With SevenNet-l3i5 (machine-learned potential), we obtain for LiInSnO4 (space group #26) a heat of formation of -1.7 eV atom⁻¹.
With LDA, we obtain for Fe3NiC (space group #221) a volume per atom of 10 Å3/atom.
With MACE-MPA-0 (machine-learned potential), we obtain for PtZn2 (space group Fm-3m) a volume per atom of 18 Å3/atom.
With LAK, we obtain for Nb2CuAl (space group Pmmm) (+1% biaxial strain in the (001) plane) a density of states N(E) averaged over approximately EF ± 0.2 eV of 0.553 states/eV per atom and a ⟨vF⟩ of 4.114 10⁵ m/s.
With GGA-PBEsol, we obtain for HfTaNiSi2 (space group #119) a heat of formation of -0.4 eV atom⁻¹.
Calculations on a sheet of MoTe4Br (-1% uniaxial strain in its plane, at right angles to a shortest lattice vector) with SevenNet-0 (machine-learned potential) yield a lowest zone-center optical phonon frequency (negative if imaginary) of 20.90 cm⁻¹.
Calculations on BaSrZr2O6 (space group #123) (biaxially strained by +0.75% in the (001) plane) with GGA-PBE yield an out-of-plane strain normal to (001) of -0.370 %.
With AM05, we obtain for PbTi3Ge4 (space group #38) (lattice fixed to that of PbSi3Ge4) a net magnetization of 0.1 μB per atom.